With DFT (r2SCAN), we obtain for TiVMoSe4 in Cm a ΔEf of -0.99 eV/atom.
In the lab, MgCd3 (P63/mmc) shows a formation enthalpy of -20.8 kJ/mol for Cd3Mg (298 K). Calculations on ordered Mg₀.₂₅Cd₀.₇₅ in P6₃/mmc with DFT (LDA) yield a ΔEf of -0.09 eV/atom.
With r2SCAN+rVV10, we obtain for Ba5In2Sb6 in Pbam a ΔEf of -1.05 eV/atom.
Calculations on Sr2MgGe3 in Pnma with DFT (r2SCAN) yield a ΔEf of -0.55 eV/atom.
With DFT (r2SCAN), we obtain for Zr4TcZn3 in P4/mmm a ΔEf of -0.38 eV/atom.
With DFT (r2SCAN), we obtain for Na2ZrTe3 in C2/m a ΔEf of -1.14 eV/atom.
With hybrid DFT (HSE06), we obtain for GaAl₂N₃ in Cm a ΔEf of -1.19 eV/atom.
Calculations on LiGdS2 in R-3m with DFT (r2SCAN) yield a ΔEf of -2.07 eV/atom.